Simulation summary

Li2SiF6 (P321) by optB88-vdW (remark: doubtful) -> hole mass (harmonic mean over directions) 4.919 m_e
ordered Fe3Al0.5Ga0.5 (Amm2) by r2SCAN -> density of states within about 0.4 eV of the Fermi level 0.552 states/eV per atom, spin polarisation near the Fermi level -42.32 %, largest spin moment on one atom 2.474 μB
(001)-oriented Co4Ni5 surface (I4/mmm), d_slab = 6.9 Å by HSE06 (remark: doubtful: it includes the strain energy of another functional's geometry) -> surface energy 1.56 J/m2
YSeO3F (P2_1/c), gallium dopant on a selenium site, substitution level 1/4 by optB86b-vdW (remark: doubtful: it includes the strain energy of another functional's geometry) -> substitution energy 0.62 eV
(110)-oriented lithium oxide surface (Fm-3m), d_slab = 8.1 Å by PBEsol -> surface energy 1.03 J/m2
Ge2TeS2 (Cc), neutral germanium monovacancy (4-fold site), 30-atom cell, chemical potentials of the pure elements by r2SCAN -> defect formation energy 1.14 eV
dihafnium silicide, (100)-oriented film, with a thickness of about 10 Å by vdW-DF3-opt2 -> work function 3.34 eV
La2Au4CuGa3 (P-4m2), Pd substituting for Au (site 3 of 3), 12.5% Pd by v2-sregTM -> density of states within about 0.4 eV of the Fermi level 0.603 states/eV per atom
Ti2Sn (Cmcm), (001) surface, 11.1 Å film by PBEsol -> density of states within about 0.2 eV of the Fermi level 1.448 states/eV per atom
BaSrLaFeO6 (F-43m) by MACE-MPA-0 (machine-learned potential) (remark: not the ground state) -> shear modulus (Hill average) 41.18 GPa, Young's modulus (Hill average) 109.8 GPa, highest zone-centre vibration of the computed cell 577.1 cm⁻¹, Poisson's ratio (Hill average) 0.334, longitudinal speed of sound in a polycrystal 5.361 km/s, transverse speed of sound in a polycrystal 2.679 km/s
Cu3TaSe2Te2 (Cmm2), zinc dopant on a copper site (site 2 of 2), substitution level 1/12 by r2SCAN -> lattice constant a 8.166 Å, lattice constant b 8.369 Å, lattice constant c 5.786 Å, mean distance from the doped site to its 6 nearest neighbours 2.721 Å, change in volume per atom 0.207 %
(10-10)-oriented HfAu2Al surface (P6_3/mmc), d_slab = 7.6 Å by r2SCAN -> mean distance to the nearest neighbour 2.661 Å, distance between the film's outermost nuclei 6.217 Å, shortest distance between two atoms 2.581 Å
HfTa2Cr8Al (P3m1) by HSE06 -> density of states within about 0.4 eV of the Fermi level 0.482 states/eV per atom
InAl3P3As (Pmm2), neutral phosphorus monovacancy (site 3 of 3), 64 atoms per supercell by r²SCAN+D4 -> net spin moment of the cell 1 μB, largest spin moment on one atom 0.065 μB
(010)-oriented Mn2ZrWO8 surface (Cmmm), d_slab = 10.5 Å by PBEsol (remark: not the ground state) -> calculated band gap 0.00 eV
Hf4AuS8 (I-4m2) by HSE06 -> density of states within about 0.4 eV of the Fermi level 0.276 states/eV per atom